DFT results

amorphous oxide of Ga and Zn in the atomic ratio 1:5, hydroxyl's O at interstitial H (charge -1; with two electrons trapped on metals)
functional: DFT (r2SCAN)
remark: such values missed their lab check; a learned potential made the glass; some sites may ionize in a larger cell; most sites include a lasting rearrangement of the glass; most sites are probably less stable than at charge +1
size of the quadrupole coupling C_Q of ¹⁷O (mean over 30 sites): 5.31 MHz
size of the quadrupole coupling C_Q of ¹⁷O (lowest of 30 sites): 2.66 MHz
size of the quadrupole coupling C_Q of ¹⁷O (highest of 30 sites): 7.24 MHz
scatter (1σ) of the size of the quadrupole coupling C_Q of ¹⁷O (over 30 sites): 1.12 MHz
size of the quadrupole coupling C_Q of ¹⁷O (mean over the 5 sites where it's bonded to 1 Ga and 1 Zn): 5.95 MHz
size of the quadrupole coupling C_Q of ¹⁷O (mean over the 3 sites where it's bonded to 1 Ga and 2 Zn): 5.44 MHz

a-InGaZnO (In:Ga:Zn = 2:1:2), O atom (bonded to 2 In and 1 Zn; 3.21 Å from the defect) at interstitial H (charge -1; as H on metal; nearest metals Zn at 1.7 Å, Ga at 2.0 Å, Zn at 2.0 Å, Ga at 3.1 Å and Zn at 3.2 Å)
functional: LAK on r2SCAN geometries
remark: such values missed their lab check; a learned potential made the glass; usually not the lowest form at this charge
quadrupole coupling C_Q of ¹⁷O: 3.95 MHz

interstitial H near the interface of SiO2 on relaxed Si0.25Ge0.75(001), 0.4 Å into the Si0.25Ge0.75 from interface 1, bonded to 2 Si at charge +1, bonded to 1 Si at charge -1, Fermi level at the VBM of Si0.25Ge0.75, against H2 molecules
functional: hybrid DFT (HSE06)
remark: one site in one model; its rebonding leaves an atom further out short of a bond; not checked against measurements
formation energy (charge -1): 1.70 eV

β-Si$_{3}$N$_{4}$(0001) with 6.0 Si-H and 6.0 NH per nm², etch step (*N)2(*NH)SiH + HF(g) → (*N)(*NH)SiHF + *NH (HF breaking the Si-N back bond (to *N)), 1.50 nm² supercell
functional: transition-state theory on HSE06-D3(BJ)//r2SCAN+rVV10 with a ωB97M-V cluster correction
remark: r2SCAN+rVV10 missed its lab check on barriers
log10 of the rate of crossing the barrier in s⁻¹ (from the gas at 1 Torr, per free site, 25 °C): -8.0
log10 of the rate of crossing the barrier in s⁻¹ (from the gas at 1 Torr, per free site, 250 °C): -3.7
log10 of the rate of crossing the barrier in s⁻¹ (from the gas at 1 Torr, per free site, 600 °C): -1.4
log10 of the rate constant of crossing the barrier in s⁻¹ (from the adsorbed state, 25 °C): -5.0
log10 of the rate constant of crossing the barrier in s⁻¹ (from the adsorbed state, 250 °C): 2.2
log10 of the rate constant of crossing the barrier in s⁻¹ (from the adsorbed state, 600 °C): 6.0

hydroxylated α-Al$_{2}$O$_{3}$(0001) surface with 15.3 nm⁻² of bridging OH, reaction O-GaEt2* + H2O → O-GaEt(OH)* + C2H6 (co-reactant's ligand exchange; following O-H* + GaEt3 → O-GaEt2* + C2H6; the grafted Ga is bonded to one O and one OH of the surface), 1.37 nm² surface cell
functional: transition-state theory on r2SCAN+rVV10
remark: this method missed its lab check on barriers
log10 of the rate of crossing the barrier in s⁻¹ (from the gas at 1 Torr, per free site, 100 °C): -2.0
log10 of the rate of crossing the barrier in s⁻¹ (from the gas at 1 Torr, per free site, 200 °C): -1.0
log10 of the rate of crossing the barrier in s⁻¹ (from the gas at 1 Torr, per free site, 300 °C): -0.4
log10 of the rate of crossing the barrier in s⁻¹ (from the gas at 1 Torr, per free site, 400 °C): 0.1
log10 of the rate constant of crossing the barrier in s⁻¹ (from the adsorbed state, 100 °C): -0.3
log10 of the rate constant of crossing the barrier in s⁻¹ (from the adsorbed state, 200 °C): 2.7

subsurface interstitial H in the ferromagnetic Co(0001) slab, most stable subsurface site at depths of 2.15 to 4.3 Å, 2.1 H per nm²
functional: RPBE on rescaled rev-vdW-DF2 geometries
absorption energy (H taken from gaseous ½ H2, negative if exothermic): 0.26 eV

H$_{3}$PO$_{4}$ attack on a GeCl(OH)$_{2}$-OGeH$_{3}$ cluster representing GeO$_{2}$ with Ge–O bond rupture in aqueous medium, explicit solvation by 3 further H2O, 1 mol dm⁻³ etchant, by an associative mechanism
functional: ωB97M-V/SMD//B3LYP-D4
remark: this method missed its lab check
gas-phase electronic part of the Gibbs energy barrier at 25 °C: -135.6 kJ/mol
continuum solvation part of the Gibbs energy barrier at 25 °C: 97.3 kJ/mol
zero-point part of the Gibbs energy barrier at 25 °C: 7.2 kJ/mol
thermal enthalpy part of the Gibbs energy barrier at 25 °C: -3.1 kJ/mol

diamond cubic Si (#227), Cr$_{\mathrm{i}}$–Au$_{\mathrm{Si}}$ pair, total magnetic moment 2 μB for q = +1 and 3 μB for q = 0
functional: hybrid DFT (HSE06)
remark: may be a broken-symmetry spin state
transition level above valence band (+1/0): 0.24 eV
transition level below conduction band (+1/0): 0.90 eV

V_O in amorphous Sn-Zn-O (Sn:Zn = 1:2 at. ratio), average over sites
functional: DFT (r2SCAN)
remark: a learned potential made the glass; not checked against measurements
lowest single-hop barrier (charge +2, the vacancy moves): 0.48 eV

wurtzite GaN (#186), Sc$_{\mathrm{Ga}}$–Mn$_{\mathrm{Ga}}$ pair, charge 0, spin 2, about Cs symmetry, nucleus: Ga with 4 N at 1.93 to 1.96 Å, 3.22 Å from the atom with the most spin, mean of 2 alike
functional: PBEsol on HSE06 geometries
quadrupole coupling eQVzz/h of ⁶⁹Ga: -6.90 MHz
net spin on the atom (in its Voronoi cell): 0.016 electrons

C2H5 adsorbed on Al-terminated Al3Ta(110) precovered with 4.3 C2H5 per nm², 1.4 nm² surface supercell
functional: rev-vdW-DF2
remark: this method missed its lab check on clean surfaces
formation energy (against CH4(g) and H2(g)): 1.41 eV
change in adsorption energy from the clean surface (positive if weaker): 0.41 eV

Ge–Ge bond scission by HF$_{2}$⁻ in water for the germanium model cluster GeH$_{2}$(GeH$_{3}$)–GeH$_{3}$, 1 additional explicit water molecule(s), etchant 1 mol/L, direct mechanism without adduct
functional: ωB97M-V/SMD//B3LYP-D4
remark: this method missed its lab check; a lower path may exist; with so few waters the barrier may be far off; ωB97M-V's barriers for Ge and SiGe are far above those from measured etch rates
gas-phase electronic part of the Gibbs energy barrier at 25 °C: 38.2 kJ/mol
continuum solvation part of the Gibbs energy barrier at 25 °C: 61.9 kJ/mol
zero-point part of the Gibbs energy barrier at 25 °C: -2.7 kJ/mol
thermal enthalpy part of the Gibbs energy barrier at 25 °C: 3.9 kJ/mol
entropic (-TΔS) part of the Gibbs energy barrier at 25 °C: 39.7 kJ/mol